DFT results

Crystal, System, Functional, Remark, Result
AlN (aluminum nitride), "complex of a vacancy on the N sublattice and a substitutional Ca impurity at the Al site (V_N–Ca_Al), charge -1, spin 1/2, about C1 symmetry, nucleus: N with 4 Al at 1.87 to 1.93 Å, 4.84 Å from the atom with the most spin", HSE06, -, net p spin on the atom (in its PAW sphere) 0.020 electrons
"TiN(111), with a full layer of NH in the places of the next N", "surface Ti atom (bonded to 3 N, and to 2 O of the adsorbate; 0.8 Å above the adsorbate-free surface's top heavy atom) beside intact adsorbed O2, coverage 1.08 per nm²", r2SCAN ΔSCF on r2SCAN+rVV10 geometries, "its lab check passed, but had no case like this; an idealized termination; a bond of the surface opens", core-level Ti 2p3/2 binding-energy shift (relative to the substrate's own line) 0.95 eV; initial-state part of the Ti 2p3/2 shift (relative to the substrate's own line) -0.29 eV; final-state (screening) part of the Ti 2p3/2 shift (relative to the substrate's own line) 1.24 eV
an O vacancy near the interface of amorphous SiO2 on monolayer MoS2, "4.0 Å into the amorphous SiO2 from interface 2, at a site bonded to 2 Si", HSE06+D3(BJ), one site in one model, "net spin moment (charge state 0) 0.00 μB; shortest distance across the vacancy, Si-Si (charge state 0) 2.43 Å"
"H/NiSi2(111) (adatom, Si-terminated surface, preadsorbed Ni at 13.0 nm⁻²)", 1.15 nm² surface supercell, rev-vdW-DF2, -, net Bader charge on the adsorbate -0.21 e; work function change on adsorption -0.03 eV; highest harmonic wavenumber of the adsorbate 1296 cm-1